Calculated properties

At the r2SCAN+rVV10 level, kesterite Cu2ZnSnSe4 in I-4 shows a net magnetization of 0.00 μB/atom.

At the r²SCAN level, the (101) surface of Ti2Ge in I4/mcm shows a surface formation energy of 1.95 J/m2.

According to r²SCAN, the orthorhombic Ti3Si4 (001) surface in Cmcm has a surface formation energy of 1.21 J/m2.

According to G0W0@r2SCAN (with r2SCAN's spin-orbit coupling added), BaSn3S4 in Pm has a calculated lowest direct G₀W₀ quasiparticle gap including SOC of 1.45 eV and a calculated ΔE_g (direct minus fundamental, SOC-corrected G0W0) of 0.01 eV.

According to the study of adsorption in HSE06+D4 (starting from r2SCAN's structures), the tetragonal In2CuAsTe2 (001) surface in I-4m2 (remark: at this coverage) has a HSE06+D4 adsorption energy of hydrogen of 1.40 eV.

According to r2SCAN+rVV10, the (110) surface of AgGa3(NO2)4(NO3)16 in P1 (remark: perhaps lowered by a distortion) has a surface formation energy of 0.25 J/m2.

At the r2SCAN+D4 level, ZrS5 in Cmcm shows a calculated density of 3.08 g/cm³, a signed distance to the hull of all other phases (positive above) of 176 meV/atom and a DOS at the Fermi level of 0.01 per eV per atom.

At the r2SCAN+rVV10 level, monoclinic Ge3F8 in P2_1/c shows a cell volume per atom of 13.0 Å3/atom.